r2SCAN meta-GGA predicts that K2BrClF8 (space group Immm) has a mean electron effective mass of 5.80 m_e.
r2SCAN+rVV10 predicts that In3SBr7 (space group P3m1) has a mean electron effective mass of 0.32 m_e.
r2SCAN meta-GGA gives AgInGeS3 (space group Cmcm) a mean electron effective mass of 0.46 m_e.
r2SCAN meta-GGA gives Li4PmTm3Se8 (space group R-3m) a mean electron effective mass of 0.49 m_e.